Calculated properties

When a neutral Se-on-S antisite in Ag$_{2}$RbPS$_{2}$Se$_{2}$ (space group C2, No. 5) (32-atom cell, μ$_{i}$ = μ$_{i}$(pure element)) is calculated with DFT (LDA) (remark: doubtful: it includes the strain energy of another functional's geometry), the formation energy is 0.46 eV. We ran DFT (PBEsol) on a neutral vacancy on the O sublattice (site 3 of 3) in BaGeAs$_{2}$O$_{8}$ (space group C2/m, No. 12) (36-atom cell, μ$_{i}$ = μ$_{i}$(pure element)) (remark: doubtful: two programs disagree under PBEsol) and found that its formation energy is 2.81 eV. When a neutral vacancy on the Al sublattice (site 3 of 4) in Al$_{2}$GaAs$_{2}$Sb (space group P1, No. 1) (48-atom cell, μ$_{i}$ = μ$_{i}$(pure element)) is calculated with MACE-MPA-0 (machine-learned potential), the formation energy is 2.02 eV. We ran r2SCAN+D4 on a neutral vacancy on the La sublattice (next to 1 Cu and 1 O) in Cu$_{2}$La$_{4}$O (space group I4/mmm, No. 139) (35-atom cell, μ$_{i}$ = μ$_{i}$(pure element)) and found that its formation energy is 2.09 eV.